Simulation summary

- tetragonal Rh2CuAl3 (space group No. 123): r2SCAN nearest neighbours (Cu–Al) 2.57 Å, nearest neighbours (Rh–Al) 2.57 Å
- monoclinic V3RuIr6 (space group No. 11): r2SCAN mean Bader charge (V) 1.29 e, mean Bader charge (Ru) 0.11 e, mean Bader charge (Ir) -0.66 e
- Cu2MnTi3S8 (space group R-3m): r2SCAN log moment slope with log volume 0.20, hydrostatic bulk modulus 89.5 GPa
- orthorhombic Sr2TiMoO6 (space group No. 47): r2SCAN+U formation energy -3.0 eV/atom
- orthorhombic NH4NiPO4·6H2O (space group No. 31): r2SCAN+U+rVV10 field gradient Vzz (N) -0.63 ×10²¹ V/m², field gradient's asymmetry (N) 0.84, quadrupole coupling size (N) 0.310 MHz, highest NQR line (N) 0.298 MHz, field gradient Vzz (Ni) 2.55 ×10²¹ V/m², field gradient's asymmetry (Ni) 0.09
- monoclinic TaNiS3 (space group No. 11): r2SCAN+rVV10 electrons per atom (filled shells, Ni 3d) 8.7, band centre from the Fermi level (filled shells, Ni 3d) -2.03 eV, electrons per atom (filled shells, Ta 5d) 3.8, electrons per atom (filled shells, S 3p) 4.5, band centre from the Fermi level (filled shells, S 3p) -3.76 eV
- tetragonal Rh6IrGa (space group No. 123): r2SCAN colour CIELAB (L*) 90, colour CIELAB (a*) 0.00, colour CIELAB (b*) 5, colour CIELAB (C*) 5
- monoclinic Ni3Rh2Ir2 (space group No. 12): r2SCAN plasma frequency 4.29 eV, rms Fermi velocity 2.86 ×10⁵ m/s, resistivity times mean free path 8.76 ×10⁻¹⁶ Ω m², lowest plasma frequency 3.80 eV, highest plasma frequency 4.54 eV, resistivity times mean free path along best axis 7.88 ×10⁻¹⁶ Ω m²
- triclinic Cs3KPu2Br9 (space group No. 2): r2SCAN+U mean Bader basin volume (Cs) 45.4 Å³, mean Bader basin volume (K) 20.2 Å³, mean Bader basin volume (Pu) 23.0 Å³, mean Bader basin volume (Br) 46.1 Å³
- trigonal Mo3SeBr7 (space group No. 156): r2SCAN+U+rVV10 shifted to the HSE06 gap refractive index at 589 nm (across c) 2.45, refractive index at 589 nm (along c) 2.31
- orthorhombic Pb3SnTe4 (space group No. 31): r2SCAN+rVV10 electrons per atom (filled shells, Pb 6s) 1.9, band centre from the valence band top (filled shells, Pb 6s) -7.90 eV, electrons per atom (filled shells, Pb 6p) 1.8, electrons per atom (filled shells, Sn 5s) 1.9, band centre from the valence band top (filled shells, Sn 5s) -6.04 eV, electrons per atom (filled shells, Sn 5p) 1.9
- Ba2Pt4AuGe3 (space group P-4m2): r2SCAN absorption of a small sphere in water (400 to 700 nm) 22 μm²/μm³, absorption of a small sphere in water (700 to 1350 nm) 7.2 μm²/μm³